Calculated properties

We ran r²SCAN on Zn4Pd13La6 [Im-3m, #229] and found that its interband imaginary permittivity ε″ at 0.5 eV is 58, its interband imaginary permittivity ε″ at 0.75 eV is 44, its interband imaginary permittivity ε″ at 1 eV is 31, its interband imaginary permittivity ε″ at 1.25 eV is 31, its interband imaginary permittivity ε″ at 1.5 eV is 26 and its interband imaginary permittivity ε″ at 2 eV is 17.

We ran r²SCAN+rVV10 on Bi4In3Ba [C2/m, #12] and found that its interband imaginary permittivity ε″ at 0.5 eV is 87, its interband imaginary permittivity ε″ at 0.75 eV is 63, its interband imaginary permittivity ε″ at 1 eV is 45, its interband imaginary permittivity ε″ at 1.25 eV is 44, its interband imaginary permittivity ε″ at 1.5 eV is 36 and its interband imaginary permittivity ε″ at 2 eV is 25.

When Ga3Rh2RuSc3 [P-62m, #189] is calculated with r²SCAN, the interband imaginary permittivity ε″ at 3 eV is 18 and the interband imaginary permittivity ε″ at 5 eV is 9.9.

We ran r²SCAN on Sn2Ga2In7 [C2/m, #12] and found that its interband imaginary permittivity ε″ at 3 eV is 5.7 and its interband imaginary permittivity ε″ at 5 eV is 1.3.

We ran r²SCAN on Zr3SbN [Cmcm, #63] and found that its interband imaginary permittivity ε″ at 0.5 eV is 58, its interband imaginary permittivity ε″ at 0.75 eV is 44, its interband imaginary permittivity ε″ at 1 eV is 33, its interband imaginary permittivity ε″ at 1.25 eV is 27, its interband imaginary permittivity ε″ at 1.5 eV is 29 and its interband imaginary permittivity ε″ at 2 eV is 19.

We ran r²SCAN on IrPtZnGa [F-43m] and found that its interband imaginary permittivity ε″ at 0.5 eV is 35, its interband imaginary permittivity ε″ at 0.75 eV is 27, its interband imaginary permittivity ε″ at 1 eV is 22, its interband imaginary permittivity ε″ at 1.25 eV is 20, its interband imaginary permittivity ε″ at 1.5 eV is 18 and its interband imaginary permittivity ε″ at 2 eV is 16.

We ran r²SCAN on PtPd5 [Cmmm, #65] and found that its interband imaginary permittivity ε″ at 3 eV is 9.5 and its interband imaginary permittivity ε″ at 5 eV is 4.6.

When Ga11Sr3 [Immm, #71] is calculated with r²SCAN, the interband imaginary permittivity ε″ at 3 eV is 17 and the interband imaginary permittivity ε″ at 5 eV is 4.8.

We ran r²SCAN on Sn2Cu2Mg2Sr [R-3m, #166] and found that its interband imaginary permittivity ε″ at 3 eV is 24 and its interband imaginary permittivity ε″ at 5 eV is 5.8.

We ran r²SCAN on Fe6SrGe6 [P6/mmm, #191] and found that its interband imaginary permittivity ε″ at 3 eV is 18 and its interband imaginary permittivity ε″ at 5 eV is 12.

When IrNi2Ta [Cmcm, #63] is calculated with r²SCAN, the interband imaginary permittivity ε″ at 3 eV is 25 and the interband imaginary permittivity ε″ at 5 eV is 11.

When Mg5Y6Sb [Cmmm, #65] is calculated with r²SCAN, the interband imaginary permittivity ε″ at 0.5 eV is 35, the interband imaginary permittivity ε″ at 0.75 eV is 26, the interband imaginary permittivity ε″ at 1 eV is 26, the interband imaginary permittivity ε″ at 1.25 eV is 25, the interband imaginary permittivity ε″ at 1.5 eV is 28 and the interband imaginary permittivity ε″ at 2 eV is 19.